First-principles data

Q: What does r2SCAN meta-GGA give for Sc2V4O9 (space group P-3c1, #165)?
A: The shear modulus is 87 GPa and the Young's modulus is 229 GPa.

Q: What does r2SCAN+rVV10 give for Y2IrO6 (space group P2_1/c, #14)?
A: The shear modulus is 46 GPa and the Young's modulus is 118 GPa.